Simulation summary

We ran r2SCAN+rVV10 shifted to the HSE06 gap on Ba2AuP3 in P21/c and found that its refractive index at 589 nm (at 44° from a) is 2.56, its refractive index at 589 nm (at 42° from c) is 3.92 and its refractive index at 589 nm (along b) is 4.92.